amorphous oxide with a metal composition of In:Ga:Zn = 2:1:3, 36 Zn atoms, defect-free, quenched sample 4 | DFT (r2SCAN) (remark: not checked against measurements; a learned potential made the glass) | mean initial-state Zn 1s binding-energy shift (of the 28 bonded to 4 O, relative to the mean of all) 0.04 eV | mean initial-state Zn 1s binding-energy shift (of the 8 bonded to 5 O, relative to the mean of all) -0.13 eV